Calculated properties

Cs₂NaAlP₂ (Ibam, #72)
functional: r²SCAN+rVV10
density-of-states mass of conduction electrons: 0.66 m_e
N_C (300 K): 1.4e+19 per cm³
energy distance from the lowest conduction band to the next: 0.52 eV
hole effective mass m_h*: 2.2 m_e
hole density-of-states effective mass: 3.7 m_e
effective density of states for holes at T = 300 K: 1.8e+20 per cm³

lanthanum tantalate (P2/c, #13)
functional: r²SCAN
density-of-states mass of conduction electrons: 2.9 m_e
N_C (300 K): 1.2e+20 per cm³
energy distance from the lowest conduction band to the next: 0.00 eV
hole effective mass m_h*: 2.1 m_e
hole density-of-states effective mass: 2.3 m_e
effective density of states for holes at T = 300 K: 8.5e+19 per cm³

silica (C2/m, #12)
functional: r²SCAN
density-of-states mass of conduction electrons: 0.68 m_e
N_C (300 K): 1.4e+19 per cm³
energy distance from the lowest conduction band to the next: 1.11 eV
hole effective mass m_h*: 32 m_e
hole density-of-states effective mass: 14 m_e
effective density of states for holes at T = 300 K: 1.2e+21 per cm³

In3Sb5O12 (I-43m)
functional: r²SCAN
density-of-states mass of conduction electrons: 1.2 m_e
N_C (300 K): 3.3e+19 per cm³
energy distance from the lowest conduction band to the next: 0.79 eV
hole effective mass m_h*: 4.3 m_e
hole density-of-states effective mass: 10 m_e
effective density of states for holes at T = 300 K: 8.2e+20 per cm³